Simulation summary

Formula, Case, Method, Remark, Principal ¹³C hyperfine value (smallest in size) [MHz], Principal ¹³C hyperfine value (middle in size) [MHz], Principal ¹³C hyperfine value (largest in size) [MHz], Core-polarization part of the isotropic ¹³C hyperfine coupling [MHz]
cubic diamond (C), "Mg-vacancy complex (Mg_C–V_C), charge +1, spin 3/2, about C2h symmetry, nucleus: C with 4 C at 1.49 to 1.55 Å, 1.49 Å from the atom with the most spin, mean of 2 alike", hybrid DFT (HSE06), a state with opposed spins is lower; the ground state is unsure, -4.91, -6.30, -6.84, 0.55